GGA-PBEsol run on ordered GeS0.5Se0.5 (R-3m, No. 166) finished: frequency of the lowest Γ-point optical mode (negative values denote imaginary frequencies) = -68.27 cm-1